Simulation summary

CaCe2N3 in C2/m, no. 12 by r2SCAN => shear modulus 72 GPa, Young's modulus (Y) 182 GPa
Hf2NiAs in P2_1/m, no. 11 by r2SCAN+rVV10 => shear modulus 94 GPa, Young's modulus (Y) 238 GPa
DyFe2B2 in I4/mmm, no. 139 by r2SCAN => shear modulus 86 GPa, Young's modulus (Y) 214 GPa
CaPbTe2 in R-3m, no. 166 by r2SCAN+rVV10 => shear modulus 25 GPa, Young's modulus (Y) 64 GPa
Fe3Co4Al in P4/mmm, no. 123 by r2SCAN => shear modulus 122 GPa, Young's modulus (Y) 305 GPa
HfTiInN in P-3m1 by r2SCAN => shear modulus 101 GPa, Young's modulus (Y) 247 GPa
Sc3Fe2Si3 in Cmcm, no. 63 by PBEsol => shear modulus 86 GPa, Young's modulus (Y) 213 GPa
MnWO4 in P2/c by r2SCAN+U => shear modulus 54.6 GPa, Young's modulus (Y) 145 GPa
Sc3ZrO in R3m by r2SCAN => shear modulus 43 GPa, Young's modulus (Y) 111 GPa
Tb2NiIr in P2_1/m, no. 11 by r2SCAN => shear modulus 34 GPa, Young's modulus (Y) 90 GPa
La2N2S in C2/m, no. 12 by r2SCAN => shear modulus 57 GPa, Young's modulus (Y) 142 GPa
Hf3SnN in Cmcm by r2SCAN => shear modulus 59 GPa, Young's modulus (Y) 158 GPa
CoAl6Ge2 in P-62m by r2SCAN+rVV10 => shear modulus 59 GPa, Young's modulus (Y) 148 GPa
Lu3Os in Pnma, no. 62 by r2SCAN => shear modulus 37 GPa, Young's modulus (Y) 96 GPa
chalcopyrite CuBS2 by r2SCAN+rVV10 => shear modulus 70 GPa, Young's modulus (Y) 177 GPa
Nb8RhSi2Sb4 in I-42m, no. 121 by r2SCAN => shear modulus 85 GPa, Young's modulus (Y) 217 GPa